{"compound": "intermetallic SrAg2Al3", "space_group": "P6/mmm", "system": "neutral v(Al) defect, 36-atom cell, from the pure elements", "method": "PET-OMat-S (machine-learned potential)", "formation energy E_f [eV]": 0.9}
{"compound": "AlSbSe4", "space_group": "C2/m", "system": "neutral Se vacancy (next to 2 Al and 1 Sb), 36-atom cell, from the pure elements", "method": "HSE06+D3(BJ)", "remark": "doubtful: it includes the strain energy of another functional's geometry", "formation energy E_f [eV]": 0.0}